Simulation summary

Within r²SCAN, an O atom (bonded to 2 In, 1 Ga and 1 Zn at 1.85 to 2.31 Å) in low-density a-InGaZnO4 (ρ = 4.75 g/cm³) (defect-free, quenched sample 4) (remark: such values missed their lab check; a learned potential made the glass) is found to have a C_Q(¹⁷O) of 2.47 MHz and an EFG asymmetry parameter η of 0.85.